With transition-state theory on r²SCAN+rVV10, we obtain for one H2 molecule in Al3O3N (amorphous) (one amorphous cell, at its Al4N1O3 ring bottleneck, nearest atom 0.94 Å from the center in the gas-free matrix, minimum penetrant–matrix distance H–O 1.60 Å) (remark: not checked against measurements; a learned potential made the glass; bonds of the glass change; for the intact gas, which may also react with the glass; uncertain by an order of magnitude or more; a real film may be far more permeable) a log10 of the permeability in mol/(m s Pa) (that cell's, dilute gas, 25 °C) of -57.2, a log10 of the permeability in mol/(m s Pa) (that cell's, dilute gas, 200 °C) of -41.2 and a log10 of the permeability in mol/(m s Pa) (that cell's, dilute gas, 400 °C) of -33.1.

Calculations on the V_Si-O_N associate in sinoite (N2OSi2) (charge state -2, total spin 1/2, approximate point group C1) with r²SCAN on HSE06 geometries yield a net spin on all the N atoms of 0.96 electrons, a net spin on all the O atoms of 0.01 electrons and a net spin on all the Si atoms of 0.03 electrons.

With r²SCAN+rVV10//rev-vdW-DF2, we obtain for the reaction Ta(NH)Cl4* → TaCl4* + NH* on N-terminated ε-TaN(10-11) (remark: the same calculation in rev-vdW-DF2 missed its lab check; a bond is so stretched that an adsorbate may be little more than its pieces; the barrier may be far too high, as the path may not begin at the reactant's lowest pose) an activation barrier from the adsorbed reactant of 1.52 eV.

Calculations on the reaction Ru(Me-amd)2(CO)2* → Ru(Me-amd)(CO)2* + Me-amd* on Ru(0001) (Me-amd: N,N'-dimethylacetamidinate) with RPBE//rev-vdW-DF2 (remark: DFT didn't follow the whole path) yield an activation barrier from the adsorbed reactant of 0.09 eV and an energy of the transition state relative to the gas-phase reactant of -0.08 eV.

Calculations on [HfF4(OH)2]²⁻ dissolved in water (S = 0 state in an octahedral environment) with B3LYP-D4/C-PCM with no outer waters yield a O-H bond length of the most positive H of 0.966 Å, a zero-point energy of 77.2 kJ/mol and a coordination number of Hf of 6.

With DFT (PBEsol), we obtain for interstitial P diffusion in hafnon (HfO4Si) (path: the lowest for long-range travel along one line, charge -1) (remark: not checked against measurements) a migration barrier of 0.85 eV, a migration volume (positive if pressure raises the barrier) of -1.2 Å³, a slope of the migration barrier with tensile biaxial strain in the (001) plane of -33 meV/%, a slope of the migration barrier with tensile strain under uniaxial stress along [100] (minimum over orientations) of -49 meV/% and a slope of the migration barrier with tensile strain under uniaxial stress along [100] (maximum over orientations) of 18 meV/%.

Calculations on a Ga atom (neighbours O at 1.81, 1.87, 1.88 and 1.88 Å; nearest metal Zn at 2.89 Å; 3.08 Å from the defect) at interstitial H (charge 0; as H on metal; nearest metals Zn at 1.9 Å, In at 2.2 Å, Ga at 2.2 Å, Ga at 3.1 Å and Ga at 3.3 Å) in amorphous In-Ga-Zn oxide (In:Ga:Zn = 1:3:2) with r2SCAN meta-GGA (remark: a learned potential made the glass; the structure isn't a minimum in HSE06; this method's Ga and In couplings were 30 to 70% too small in two measured radicals; the isotropic part lacks core polarization; this form is never the stable one in HSE06) yield an isotropic ⁶⁹Ga hyperfine coupling of -24.9 MHz, a principal ⁶⁹Ga hyperfine value (smallest in size) of -24.0 MHz, a principal ⁶⁹Ga hyperfine value (middle in size) of -24.5 MHz and a principal ⁶⁹Ga hyperfine value (largest in size) of -26.2 MHz.

Calculations on the gas-phase dissociative electron attachment e⁻ + APTES → CH3CH2OSi(CH2CH2)(OCH2CH3)2 + CH2NH2⁻ (parent molecule: (3-aminopropyl)triethoxysilane) with B2GP-PLYP-D3(BJ)//ωB97X-D3(BJ) (remark: not checked against measurements) yield a thermochemical threshold energy at 0 K of 3.92 eV.

With PBEsol Born charges, we obtain for the cell's unreacted O-H bonds (3, held in place) around the step O-H* + O-SiH3* → (O)2SiH2* + H2 (earlier: SiH3(NiPr2) binds at O-H and loses NiPr2 as HNiPr2) on amorphous SiO2 with 4.1 OH/nm² (in-plane cell area of 1.5 nm²) (remark: not checked against measurements; one small patch, and a learned potential made the glass; rough, from few k-points) a summed infrared intensity of their stretches (before the step, field normal to the surface) of 64 km/mol.

With rev-vdW-DF2, we obtain for the adsorbed Se atom on suspended monolayer GeSe with the puckered, black-phosphorus-like structure (remark: an unsure charge correction; such values missed their lab check) a transition level above valence band (0/-2) of 0.88 eV, a transition level below conduction band (0/-2) of 0.31 eV and a transition level relative to the vacuum level (0/-2) of -3.83 eV.

With harmonic transition-state theory on r²SCAN+rVV10//rev-vdW-DF2, we obtain for the reaction Mo(cyclo[CCHCHCHCHCH])* → Mo* + cyclo[CCHCHCHCHCH]* on Mo(321) (remark: the same calculation in rev-vdW-DF2 missed its lab check on barriers; the barrier may be far too high, as the path may not begin at the reactant's lowest pose) a log10 of the forward rate constant in s⁻¹ (200 °C) of -2.2, a log10 of the forward rate constant in s⁻¹ (300 °C) of 0.3, a log10 of the forward rate constant in s⁻¹ (400 °C) of 2.2 and a log10 of the backward rate constant in s⁻¹ (300 °C, per site at unit coverages) of 3.3.

Calculations on the band of the scissor of NH2 bonded to Si (4 modes per cell) on Si(100)-(2×1) with coadsorbed NH2 and H (one pair per dimer, all NH2 along one edge of the dimer row) (in-plane cell area of 1.2 nm²) with DFT (PBEsol) yield a harmonic wavenumber (intensity-weighted mean) of 1501 cm-1.